Simulation summary

Q: What does optB88-vdW//rev-vdW-DF2 give for MoF<sub>6</sub>* dissociation to MoF<sub>5</sub>* + F* over F-precovered (14.5 nm⁻²), Si-terminated tetragonal MoSi<sub>2</sub>(112) (A = 1.24 nm²) (remark: the same calculation in rev-vdW-DF2 missed its lab check on clean surfaces' barriers; the layer has a lower arrangement that the search missed; the surface itself rearranges; counts from the reactant's rearranged layer; the top may be too high, as its layer is in a higher form than the reactant's; may include a further rebuilding of the surface; no saddle was found on the path; it binds differently on the clean surface; the clean surface's value is doubtful)?
A: The peak energy shift ΔE<sub>peak</sub> vs. the clean surface (proposed path, gas-referenced energies) is 1.63 eV.

Q: What does RPBE//rev-vdW-DF2 give for the reaction Ni(CH2CHCH2)(Cp)* → Ni(Cp)* + CH2CHCH2* on Ni-terminated δ-Ni2Si(100) (axes b < a < c) precovered with 1.9 CH2CHCH2 per nm² (1.05 nm² cell) (remark: the layer rearranges into a higher form than its reference, and a lower one may exist; no saddle was found on the path; it binds differently on the clean surface; the clean surface's value is doubtful)?
A: The peak energy shift ΔE<sub>peak</sub> vs. the clean surface (proposed path, gas-referenced energies) is 2.05 eV.

Q: What does optB88-vdW//rev-vdW-DF2 give for the reaction IrCp(CO)2* → Ir(CO)2* + (Cp)* on Ir(111) precovered with 5.6 NH per nm² (A = 1.61 nm²) (remark: the same calculation in rev-vdW-DF2 missed its lab check on clean surfaces' barriers; the layer has a lower arrangement that the search missed; the barrier may be too high, as the path starts above the reactants' lowest state; counts from the reactant's rearranged layer; the top may be too high, as its layer is in a higher form than the reactant's; the search may have missed a lower arrangement of the layer; no saddle was found on the path; it binds differently on the clean surface)?
A: The peak energy shift ΔE<sub>peak</sub> vs. the clean surface (proposed path, gas-referenced energies) is 3.13 eV.

Q: What does RPBE//rev-vdW-DF2 give for the reaction Ru(PF3)5* → Ru(PF3)4* + PF3* on Ru(0001) precovered with 7.5 H per nm² (1.59 nm² cell) (remark: the barrier may be too high, as the path starts above the reactants' lowest state; no saddle was found on the path; the clean surface's value is doubtful)?
A: The peak energy shift ΔE<sub>peak</sub> vs. the clean surface (proposed path, gas-referenced energies) is 0.80 eV.

Task: estimate the optB88-vdW//rev-vdW-DF2 result for RuCl4* → RuCl3* + Cl* on a RuSi(110) slab (CsCl type, Ru/Si-terminated) with a preadsorbed Si coverage of 14.4 nm⁻² (0.97 nm² surface supercell) (remark: the same calculation in rev-vdW-DF2 missed its lab check on clean surfaces' barriers; no saddle was found on the path; further bonds break past the saddle; it binds differently on the clean surface).
Answer: peak energy shift ΔE<sub>peak</sub> vs. the clean surface (proposed path, gas-referenced energies) 2.61 eV

Q: What does rev-vdW-DF2 give for the splitting of Co(CO)<sub>3</sub>(NO)* into Co(CO)<sub>2</sub>(NO)* and CO* on the silicon-terminated (111) face of CoSi<sub>2</sub> already carrying 5.4 adsorbed cobalt atoms per square nanometer (A = 1.12 nm²) (remark: this method missed its lab check on clean surfaces' barriers; no saddle was found on the path; it binds differently on the clean surface; the clean surface's value is doubtful)?
A: The peak energy shift ΔE<sub>peak</sub> vs. the clean surface (proposed path, gas-referenced energies) is -2.94 eV.

Q: What does rev-vdW-DF2 give for the dissociation of adsorbed Al(CH<sub>3</sub>)<sub>2</sub>Cl into adsorbed Al(CH<sub>3</sub>)<sub>2</sub> and Cl on PF<sub>3</sub>-precovered Al/Ir-terminated IrAl(110) (2.9 PF<sub>3</sub>/nm²) (A = 1.02 nm²) (remark: this method missed its lab check on clean surfaces' barriers; no saddle was found on the path; the clean surface's value is doubtful)?
A: The peak energy shift ΔE<sub>peak</sub> vs. the clean surface (proposed path, gas-referenced energies) is 0.17 eV.

Q: What does rev-vdW-DF2 give for the reaction AlH(CH3)2* → AlH(CH3)* + CH3* on Al-terminated γ-TiAl(110) precovered with 7.3 I per nm² (A = 1.37 nm²) (remark: this method missed its lab check on clean surfaces' barriers; the layer has a lower arrangement that the search missed; the barrier may be too high, as the path starts above the reactants' lowest state; the surface itself rearranges; counts from the reactant's rearranged layer; the top may be too high, as its layer is in a higher form than the reactant's; the search may have missed a lower arrangement of the layer; may include a further rebuilding of the surface; no saddle was found on the path; it binds differently on the clean surface; the clean surface's value is doubtful)?
A: The peak energy shift ΔE<sub>peak</sub> vs. the clean surface (proposed path, gas-referenced energies) is 1.45 eV.